Q: What does r2SCAN give for the (10-11) surface of Sc2MgN in P63/mmc?
A: The specific surface energy is 1.26 J m-2.

Task: estimate the r2SCAN result for Ca₂₄Hf₃NbO₃₂ in P4/mmm, #123 (remark: the magnetic order is undecided).
Answer: largest site-resolved magnetic moment 0.42 μB, μ_0M_s 0.01 T and lowest energy among non-FM spin configurations, referenced to FM 0.0 meV per magnetic atom

Task: estimate the r2SCAN result for Hf₃CdN in Pm-3m, #221.
Answer: ρ 12.61 g cm⁻³, E_hull (compound itself excluded from the hull) 86 meV per atom, cohesive energy 5.76 eV/atom and DOS at E_F 0.48 per eV per atom

Task: estimate the r2SCAN result for Cr3Si-type Mo₃Al.
Answer: mean energy for a set of vacant lattice sites 3.38 eV